Computed values

At the HSE06 on r2SCAN geometries level, a Zn atom (bonded to 4 O; to 5 O without the defect; 2.66 Å from the defect) at an O vacancy holding one H (charge -1; as H on metal; the missing O was bonded to 1 In, 1 Ga and 2 Zn; nearest metals Ga at 1.9 Å, Zn at 2.0 Å, In at 2.2 Å, Zn at 2.7 Å and Ga at 3.5 Å) in amorphous InGaZnO4 with a low mass density of 5.53 g cm⁻³ (remark: such values missed their lab check; a learned potential made the glass; it may ionize in a larger cell; metals trap two of the electrons, and in HSE06 such forms are almost never as stable as charge +1) shows a C_Q (e²qQ/h) of ⁶⁷Zn of -16.1 MHz.